Calculated properties

bismuth telluride (R-3m), two-dimensional structure, 1-layer slab
functional: DFT-HSE06
electron affinity: 4.2 eV
expt.: Bi2Te3 (R-3m): electron affinity 5.2 eV

ZnCdS2 (P-4m2)
functional: MACE-MPA-0 (machine-learned potential)
volume: 23 Å³/atom

Ru2ClBr5 (Amm2)
functional: rev-vdW-DF2
density of states within about 0.4 eV of the Fermi level: 0.596 states/eV per atom

nickel monosilicide, thin (001)-oriented layer, approximately 8 Å thick, with Pd on the outermost Ni sites
functional: DFT-PBE
density of states within about 0.2 eV of the Fermi level: 0.395 states/eV per atom

Hg5S3Te2 (Cm), neutral S vacancy (site 2 of 3), 30-atom cell, from the pure elements
functional: r²SCAN+SOC
remark: doubtful: it includes the strain energy of another functional's geometry
formation energy: 1.2 eV

SnPb2I6 (P-3m1), point defect Se(I) (site 1 of 3), 1/24 substitution
functional: PBE+D3(BJ)
lattice constant a: 4.481 Å
lattice constant c: 20.94 Å
mean distance from the doped site to its 3 nearest neighbours: 2.915 Å
change in volume per atom: -1.977 %

ScInAl2N4 (Imma), (110) surface, 4.3 Å film
functional: DFT-PBEsol
electron affinity: 3.1 eV

AuLi3 (Fm-3m)
functional: DFT-PBEsol
remark: doubtful
lattice constant a: 6.210 Å
expt.: a = 6.302 Å (Fe3Al type (D0_3))

Sr2CoH6 (Fm-3m), (111) surface, 17.2 Å film
functional: DFT-PBE
density of states within about 0.2 eV of the Fermi level: 0.224 states/eV per atom

Hg2K, thin (110)-oriented layer, approximately 9 Å thick, with Zn on the outermost Hg sites
functional: DFT-PBEsol
remark: doubtful
work function: 2.9 eV

ScGe2NbO8 (I-4), point defect Sb(Ge) (site 1 of 2), 1/4 substitution
functional: DFT (LDA)
remark: doubtful
net spin moment of the cell: 0.002 μB
largest spin moment on one atom: 0.000 μB

PbSnO2 (P21/m), sheet, 2 layers
functional: rev-vdW-DF2
calculated band gap: 1.4 eV

NbTa2N3 (R32)
functional: r²SCAN+D3(BJ)-ATM+SOC
formation energy: -1.4 eV/atom

BaAlSi (P-6m2), (11-20) surface, 10.7 Å film
functional: DFT (LDA)
remark: doubtful: it includes the strain energy of another functional's geometry
surface energy: 1.0 J/m2

tetragonal molybdenum dioxide(100) slab, thickness t = 7.0 Å
functional: DFT (LDA)
remark: doubtful
magnetic moment: 0.1 μB/atom

indium monotelluride (P63/mmc), two-dimensional structure, N = 3 layers
functional: HSE06@PBE
ionization potential: 5.1 eV